Calculated properties

DFT (PBEsol) run on SrZrO3 [Pnma], +1% biaxial strain in the (001) plane finished: E_strain = 2.314 meV atom⁻¹, half-trace of the in-plane stress tensor (compression negative) = 2.689 GPa
r2SCAN meta-GGA run on LaTaNbIr2 [I-4m2] finished: V/N = 21.3 Å3/atom
HSE06 hybrid DFT run on monoclinic Rh2IrV3 [C2/m] finished: lowest Γ-point phonon frequency excluding acoustic modes (imaginary reported as negative) = -124.7 1/cm
r²SCAN+D3(BJ)-ATM run on high-temperature tetragonal NbPO5, -0.8% biaxial strain in the (100) plane finished: theoretical minimum direct band gap = 4.059 eV
DFT-LDA run on ZrRh2Cu [Fm-3m] finished: V/N = 14.5 Å3/atom
HISS run on Au [Fm-3m], -1.5% uniaxial strain along [001] finished: theoretical VBM–CBM gap = 0.00 eV [lab value: unstrained Au (Fm-3m): band gap 0 eV (a metal, no gap)]
r2SCAN meta-GGA run on Mg5CdHfO8 [Immm] finished: avg. distance from Cd to its 6 NNs = 2.277 angstrom
r2SCAN meta-GGA run on orthorhombic Cu2SiS2Se [Imm2] (remark: doubtful) finished: harmonic mean of the directional hole effective masses = 1.101 m_e
DFT (PBEsol) run on InGa5P3As3 [P3m1] (remark: doubtful: the gap is so narrow that the bands may be inverted) finished: me* = 0.09 m_e
DFT (PBEsol) run on tetragonal Zn2RhY3 [P4/mmm] finished: unit cell dimension a = 3.481 angstrom, unit-cell parameter c = 10.40 angstrom, calculated density = 6.592 g/cm3, avg. NN distance rNN = 2.983 angstrom
PBEsol+DMFT run on tetragonal VO [P4/nmm], +2.25% shear strain between [100] and [001] finished: largest long-lived d-shell local moment in the paramagnetic state = 0.511 μ_B, instantaneous d-shell moment (maximum over sites) = 1.788 μ_B, quasiparticle mass enhancement = 1.763
HSEsol run on tetragonal PdLa2Mg2 [I4/mmm], +1.5% biaxial strain in the (001) plane (remark: without LO-TO splitting) finished: highest phonon wavenumber at q = 0 (without LO–TO splitting) = 217 1/cm
r2SCAN meta-GGA run on RbClF2 [C2/m] finished: theoretical VBM–CBM gap = 4.12 eV
DFT (PBEsol) run on PtGaGe [F-43m], on the lattice of CoGaGe finished: density of states within about 0.2 eV of the Fermi energy = 0.285 states/eV per atom, mean Fermi speed = 9.963 10⁵ m/s, directionally averaged bare plasma frequency = 7.678 eV, orientationally averaged ρλ figure of merit = 9.356 10⁻¹⁶ Ω m²
r2SCAN meta-GGA run on orthorhombic Sc3Se2S [Immm], -1% uniaxial strain along [001] finished: unit cell dimension a = 3.823 angstrom, unit cell dimension b = 5.345 angstrom, unit-cell parameter c = 11.42 angstrom, calculated density = 4.624 g/cm3, avg. NN distance rNN = 2.610 angstrom, shortest Se–neighbor distance in the first coordination shell = 2.688 angstrom
DFT (PBEsol) run on CuAgB2S4 [I-4] finished: lowest Γ-point phonon frequency excluding acoustic modes (imaginary reported as negative) = 65.90 1/cm